Calculated properties

vdW-DF2 predicts that the (010) surface of orthorhombic MgSiN2 (Pna21) (16.2 Å film) has an electron affinity of 2.57 eV. hybrid DFT (HSE06) gives the (010) surface of Al4P2AsSb (Cm) (10.1 Å film) an electron affinity of 4.34 eV.